Simulation summary

| Formula | Symmetry | Method | Result |
|---|---|---|---|
| AlTc3WB4 | Imm2, #44 | a learned potential, which relaxed it where DFT didn't | volume, as a learned potential alone relaxes it 10.24 Å³ per atom; formation energy, as a learned potential alone relaxes it -0.380 eV per atom; energy above rivals, as a learned potential alone relaxes it 43 meV per atom |
| RaSeCl6 | R-3m, #166 | r2SCAN+rVV10 | net moment 0.0 μB/atom |
| InCuPd2 | I4/mmm, #139 | DFT-PBEsol | resistivity at 300 K of a square wire 8 nm wide 12.5 μΩ cm |
| MoSeS | Pm | DFT-r2SCAN | volume 20 Å³/atom |